First-principles data

Within BEEF-vdW on rev-vdW-DF2 geometries, an ordered monolayer of the alcohol C12H26O (R-OH → RO* + ½ H2, R = dodecyl) on bare Cu(111) surface (remark: not checked against measurements; a small difference, which magnifies errors) is found to have a reaction energy per added molecule (on going from 3.64 to 4.55 per nm², negative if favourable) of -0.3 eV and a reaction energy per added molecule (on going from 4.55 to 5.21 per nm², negative if favourable) of 0.5 eV.

An ordered monolayer of the phosphonic acid C11H25O3P (R-PO(OH)2 → RPO3H* + H*, R = undecyl, H* on a surface anion) on bare monoclinic HfO2(-111) was studied in r2SCAN+rVV10 on rev-vdW-DF2 geometries (remark: not checked against measurements; a small difference, which magnifies errors; at one density or more, a proton has passed between the heads, so the equation gives their average form; at one density or more, protons moved, so the layer isn't quite the equation's product), where its reaction energy per added molecule (on going from 2.29 to 4.58 per nm², negative if favourable) equals -2.7 eV.

An inhibitor layer of imidazole (bound by imidazole → C3H3N2* + ½ H2) on bare TiN(100) (1.78 nm² cell) was studied in optB88-vdW//r2SCAN+rVV10 (remark: r2SCAN+rVV10 missed its lab check on layers' densities and losses), where its reaction energy per added molecule (from 0 to 0.6 per nm²) equals -1.20 eV, its reaction energy per added molecule (from 0.6 to 1.1 per nm²) equals -1.24 eV, its reaction energy per added molecule (from 1.1 to 1.7 per nm²) equals -1.27 eV, its reaction energy per added molecule (from 1.7 to 2.2 per nm²) equals -1.08 eV, its reaction energy per added molecule (from 2.2 to 3.4 per nm²) equals -0.90 eV and its reaction energy per added molecule (from 3.4 to 3.9 per nm²) equals -1.00 eV.

Within optB88-vdW//r2SCAN+rVV10, an inhibitor layer of acetone (bound by acetone → C3H5O* + ½ H2) on clean W(110) surface (1.48 nm² cell) (remark: r2SCAN+rVV10 missed its lab check on layers' densities and losses) is found to have a reaction energy per added molecule (from 0 to 0.7 per nm²) of -1.78 eV, a reaction energy per added molecule (from 0.7 to 1.3 per nm²) of -1.77 eV, a reaction energy per added molecule (from 1.3 to 2 per nm²) of -1.90 eV, a reaction energy per added molecule (from 2 to 2.7 per nm²) of -2.04 eV, a reaction energy per added molecule (from 2.7 to 4 per nm²) of -1.00 eV and a reaction energy per added molecule (from 4 to 4.7 per nm²) of -0.90 eV.

Within rev-vdW-DF2//r2SCAN+rVV10, an inhibitor layer of phenol (bound by phenol + OH* → C6H5O* + H2O) on amorphous Al2O3 with 7.2 OH/nm² (1.11 nm² cell) (remark: r2SCAN+rVV10 missed its lab check on layers' densities and losses; one patch of a glass that a learned potential made; the slab has a lower form) is found to have a reaction energy per added molecule (from 0 to 0.9 per nm²) of -0.46 eV, a reaction energy per added molecule (from 0.9 to 1.8 per nm²) of -0.39 eV, a reaction energy per added molecule (from 1.8 to 2.7 per nm²) of -0.25 eV, a reaction energy per added molecule (from 2.7 to 3.6 per nm²) of -0.28 eV and a reaction energy per added molecule (from 3.6 to 4.5 per nm²) of 0.45 eV.

An inhibitor layer of butanethiol (bound by BuSH + OH* → C4H9S* + H2O) on amorphous SiO2 with 4.1 OH/nm² (1.45 nm² cell) was studied in optB88-vdW//r2SCAN+rVV10 (remark: r2SCAN+rVV10 missed its lab check on layers' densities and losses; one patch of a glass that a learned potential made; the full layer is unfavourable at 200 °C and 100 Pa; the slab has a lower form; this layer may not form), where its reaction energy per added molecule (from 2.8 to 3.4 per nm²) equals 0.49 eV and its reaction energy per added molecule (from 3.4 to 4.1 per nm²) equals 0.95 eV.

An inhibitor layer of N,N-dimethylaniline (bound by PhNMe2 → C8H10N* + ½ H2) on clean Mo(110) surface (1.54 nm² cell) was studied in rev-vdW-DF2//r2SCAN+rVV10 (remark: r2SCAN+rVV10 missed its lab check on layers' densities and losses; its electronic state is in doubt), where its reaction energy per added molecule (from 2 to 2.6 per nm²) equals 0.80 eV.

Within rev-vdW-DF2//r2SCAN+rVV10, an inhibitor layer of methoxytrimethylsilane (bound by SiMe3(OMe) → SiC4H11O* + ½ H2) on clean Ru(0001) surface (1.57 nm² cell) (remark: r2SCAN+rVV10 missed its lab check on layers' densities and losses) is found to have a reaction energy per added molecule (from 0 to 0.6 per nm²) of -0.97 eV.